{"compound": "IrPtCu2Al4", "space_group": "P3m1", "method": "HISS+SOC", "calculated bandgap [eV]": 0.00}
{"compound": "Bi2Ge2O7", "space_group": "C2/m", "system": "P = 12 GPa", "method": "r²SCAN+SOC", "calculated Eg^dir [eV]": 2.437}